| crystal | space group | theory | slope of ω(P) for the highest-energy phonon [cm-1/GPa] | γi of the highest-frequency mode | minimum mode Grüneisen parameter γ_min (ω ≥ 50 cm-1) | bulk modulus [GPa] | experimental value |
|---|---|---|---|---|---|---|---|
| cobalt antimonate | P4_2/mnm, tetragonal | r²SCAN+U | 6.1 | 1.51 | -5.6 | 196 | - |
| ZrPd | Cmcm | r2SCAN meta-GGA | 3.1 | 2.40 | 0.8 | 144 | - |
| Ag2BeSnTe4 | I-42m, tetragonal | r²SCAN+rVV10 | 17.3 | 1.85 | -0.5 | 49 | - |
| rock-salt EuTe | Fm-3m | r²SCAN+rVV10 | 6.4 | 2.10 | 2.1 | 37 | bulk modulus 35.7 GPa (77.6 K) |